[HSE06 hybrid DFT] γ0-lithium zinc orthosilicate(10-2) surface, outermost layer Li, subsurface O, from the bulk band edges: ionization potential (IP) = 7.01 eV
[r2SCAN meta-GGA] orthorhombic YCuS2(101) surface in Pnma, orthorhombic, outermost layer S, subsurface Cu, from the bulk band edges: ionization potential (IP) = 5.53 eV
[HSE06 hybrid DFT] two-layer pseudowollastonite (monocalcium silicate), (11-1) face, outermost layer O, subsurface SiO, O and Ca, from the bulk band edges: ionization potential (IP) = 8.12 eV
[r2SCAN+U] alpha-MnMoO4 in C2/m, (001) surface, ending in O over Mo, from the bulk band edges: ionization potential (IP) = 6.95 eV